r2SCAN on an unrelaxed geometry taken from a crystal gives gaseous Sc(C5HMe4)3 (C5HMe4 has SMILES Cc1c(C)c(C)[cH-]c1C) (corresponding to a hypothetical crystal of space group R3̄ with a primitive cell of 2 formula units, packed as in the Lu analogue) an energy of the S = 1 state relative to the S = 0 state of 152 kJ mol⁻¹.